DFT results

| Formula | Symmetry | Theory | Remark | Result |
|---|---|---|---|---|
| ZnTe5 | Cmmm | r2SCAN+rVV10 | - | electric field gradient (EFG) Vzz at zinc nuclei 4.73 ×10²¹ V/m²; EFG asymmetry parameter η at the Zn site 0.11; magnitude of the Zn quadrupole coupling constant 13.9 MHz; highest NQR transition frequency for Zn 4.17 MHz |
| AgCuCl6 | P-1 | r2SCAN+rVV10 | - | effective mass of electrons along the crystallographic b axis 1.3 mₑ; electron effective mass along a direction 12° from [10−1] 17 mₑ |
| Tl6ReCl12 | R-3 | r2SCAN+rVV10 | - | Tl 6s projected DOS at the Fermi level (states/eV per Tl atom) 0.36; Tl 6p projected DOS at the Fermi level (states/eV per Tl atom) 0.031; Re 5d projected DOS at the Fermi level (states/eV per Re atom) 1.48; Cl 3p projected DOS at the Fermi level (states/eV per Cl atom) 0.37 |
| TmCrO4 | I4_122 | HSE06 | 4f levels left out | calculated smallest valence-to-conduction band separation at the same k-point 2.33 eV |
| Ca2MnNi4As3 | P-4m2 | r²SCAN | - | plasma frequency 2.72 eV; Fermi velocity vF (rms) 2.88 ×10⁵ m/s; ρλ 20.3 ×10⁻¹⁶ Ω m²; smallest intraband plasma frequency 2.55 eV; maximum plasma frequency 2.80 eV; ρλ product along the best axis 19.0 ×10⁻¹⁶ Ω m² |
| Mg3PdPt | Cmcm | r²SCAN | - | cell volume per atom 17 Å3/atom |
| TiP-type HfP | - | r²SCAN | - | hafnium 5d occupation number per atom 3.1; phosphorus 3p occupation number per atom 3.8; phosphorus 3p band centre (filled states only, Fermi level at zero) -4.27 eV |
| LiScZrS4 | Imma | r²SCAN | - | hole effective mass along the b axis 0.92 mₑ; m*h,∥c 0.99 mₑ; hole effective mass along a 1.1 mₑ |